First-principles data

KNaGdTaO5 (space group P4/nmm), neutral Na vacancy, Na-rich by r2SCAN -> formation energy 4.13 eV
SrCuSeF (space group #129), chromium on the copper site (Cr_Cu) by HSE06 -> transition level above valence band (+1/0) 0.55 eV, transition level below conduction band (+1/0) 1.93 eV
Tl₂Pb(SeO₄)₂ (space group #166), (112̄0) surface plane, outermost layer 2 O, subsurface Tl₂PbSe₂O₄, from the bulk band edges by r²SCAN+rVV10 -> electron affinity 3.25 eV
Cd3O2S (space group Cc), Cd on S's site by HSE06 -> transition level above valence band (+2/+1) 1.09 eV, transition level below conduction band (+2/+1) 0.05 eV, transition level above valence band (+1/0) 1.13 eV, transition level below conduction band (+1/0) 0.01 eV